With PBEsol+SOC, we obtain for V2ZrS5Te (space group P3m1) a net magnetic moment of 0.2 μB per atom.
With r2SCAN+rVV10, we obtain for RuCoAl (space group Cmcm, #63) ((001) in-plane biaxial strain of -1.6%) a net magnetic moment of 0.9 μB per atom.
With PBEsol+SOC, we obtain for HfVPtS6 (space group P3m1) (on the lattice of HfNbPtS6) a net magnetic moment of 0.1 μB per atom.
With PBEsol+SOC, we obtain for FeRh3Al2 (space group P4/mmm, #123) a net magnetic moment of 0.7 μB per atom.
With HSE06, we obtain for Ti3InO (space group Pm-3m, #221) a net magnetic moment of 0.7 μB per atom.
Calculations on L12 Fe3Ga (space group Pm-3m) (+2% biaxial strain in the (001) plane) with vdW-DF2 yield a net magnetic moment of 1.7 μB per atom.
Calculations on V3MoO6 (space group R3, #146) with PBEsol yield a net magnetic moment of 0.3 μB per atom.
With vdW-DF2, we obtain for Ti4Co3Cu (space group Pmmm, #47) (shear strain of +4.5% between the [100] and [010] directions) a net magnetic moment of 0.2 μB per atom.